Calculated properties

Crystal  Symmetry  Case  Method  Remark  Surface energy [J/m²]
Ta2Co3Al  P63/mmc  (10-13) surface  r2SCAN meta-GGA  -  2.70
Ba4WO7  P21/c  (21-1) surface  r2SCAN meta-GGA  -  0.61
Hf3TaWSi3N  P6322  (10-12) surface  r2SCAN meta-GGA  -  2.44
A15 Zr3Sn(111) slab  -  -  r2SCAN meta-GGA  -  1.60
RhIrP(001) slab  P42/mmc  -  r2SCAN meta-GGA  -  2.00
Cs12Ag5BiCuV5Te24(01-1) slab  P1  -  r2SCAN+rVV10  -  0.24
ScTiFe4  F-43m  (111) surface  r2SCAN meta-GGA  -  2.33
BeGaAsTe(01-18) slab  R3m  -  r2SCAN+rVV10  -  0.74
silver orthovanadate(310) slab  P-43n  -  r2SCAN meta-GGA  perhaps lowered by a distortion  0.56
NaLi3TiTeSe3  Pnma  (100) surface  r2SCAN+rVV10  -  0.31
Ca7Cd4Sb4Te5(01-13) slab  P-3m1  -  r2SCAN+rVV10  -  0.58
Ba2SrAgAsTe2(10-14) slab  P63/mmc  -  r2SCAN+rVV10  -  0.72
Co3CdN(211) slab  Pm-3m  -  r2SCAN meta-GGA  -  1.68
Ti2Be3Ga(20-21) slab  P63/mmc  -  r2SCAN meta-GGA  -  2.25
Ta7Nb12N20(0001) slab  P-6m2  -  r2SCAN meta-GGA  -  1.10
BaSO4  Pnma  (210) surface  r2SCAN meta-GGA  -  0.40